Simulation summary

| formula | symmetry | functional | remark | mixing energy relative to Cu2HgSiSe2Te2 and Ag2HgSiSe2Te2 in the Aem2 structure [meV/atom] |
|---|---|---|---|---|
| Ag1 Cu1 Hg1 Se2 Si1 Te2 | Aem2 | r2SCAN | doubtful: the cell and its end members may not have kept one structure | -13.07 |